Simulation summary

gas-phase CoF3 fragmenting into CoF2 and atomic fluorine by PBE0-D3(BJ)//ωB97X-D3(BJ) (remark: not checked against measurements) -> ΔE_diss(0 K) 3.00 eV
an extra O atom in amorphous W36Si14N50, in one cell, at the highest saddle of the easiest endless path, with nearby atoms Si 1.80, W 2.03, W 2.13 Å away, without zero-point energy by r2SCAN (remark: not checked against measurements; for H in metallic glasses such barriers are mostly above the measured ones; a learned potential made the glass) -> E_a,perm (per atom, vs. triplet O2 gas) -0.62 eV, diffusion activation energy 3.68 eV
Si-terminated TiSi(210) (lattice constants b < c < a) with adsorbed CH3NCH by RPBE//rev-vdW-DF2 (remark: the same calculation in rev-vdW-DF2 missed its lab check) -> formation energy (gas-phase references: CH4, NH3, H2) 3.08 eV
amorphous Si3N4 with 4.3 NH2 and 4.3 NH per 100 Å² of surface, reaction N-H* + Mo(PhEt)2 → N-Mo(PhEt)(PhEt·H)* (Mo(PhEt)2 = bis(ethylbenzene)molybdenum), lateral cell area: 1.16 nm² by r2SCAN+rVV10 (remark: this method missed its lab check on barriers; a lower path may exist; crowded by its periodic images; its edge-sharing tetrahedra may be unusually reactive; one patch of a glass that a learned potential made; the slab has a lower form) -> E_TS − E_IS, with the adsorbed state as initial state (IS) 1.90 eV
H/Si(100)-(2×1) at one H per dimer atom, butylphosphonic acid adsorbed, lateral cell area: 1.18 nm² by r2SCAN+rVV10 -> Δμ_z of the cell on adsorption, with z along the outward normal and positive meaning positive end outward 0.19 e Å, ZPE correction to E_ads 0.03 eV, entropy change upon adsorption within the harmonic approximation, T = 250 °C, p = 1 bar -201 J/(mol K)
InGaZnO4 (amorphous, low density, 5.53 g/cm³), O atom (bonded to 2 In and 1 Ga; 3.31 Å from the defect) at interstitial H (charge +1; as a hydroxyl; nearest metals In at 2.6 Å, Ga at 2.6 Å, In at 3.0 Å, Ga at 3.0 Å and Zn at 3.5 Å) by r2SCAN (remark: not checked against measurements; a learned potential made the glass; includes a lasting rearrangement of the glass; without the cell's charged background, about 0.2 eV higher per unit of positive charge; with the core hole its sign may differ) -> initial-state O 1s binding energy relative to the average for oxygen in the defect-free film 0.27 eV, O 1s binding energy shift in the initial-state approximation, relative to the same atom without the defect -0.03 eV
amorphous SiO2 with 4.1×10¹⁴ OH/cm², tricarbonyl(2,3-dimethylbutadiene)ruthenium adsorbed on a full inhibitor layer of (dimethylamino)trimethylsilane (bound by SiMe3(NMe2) + H* → SiC3H9* + C2H7N; 2.8 per nm²), less one molecule per cell,, supercell area 1.45 nm², p_gas = 10 Pa by transition-state theory on HSE06-D3(BJ)//r2SCAN+rVV10 (remark: not checked against measurements; one patch of a glass that a learned potential made; the slab has a lower form; with estimated vibrations) -> log10 θ_eq of the intact molecule at 250 °C, neglecting reactions -8.6
H_i near the a-Al2O3/a-InGaZn4O7 interface, on the a-InGaZn4O7 side, 6.9 Å from interface 2, bonds: 1 O at charge +1, 1 In and 1 Zn at charge -1 by HSE06 (remark: one site in one model) -> net spin polarization N↑ − N↓ in charge state +1 0.00 μ_B, nearest-neighbour distance of the H atom (H–O), q = +1 0.968 Å, IAO partial charge on H (charge state +1) 0.38 e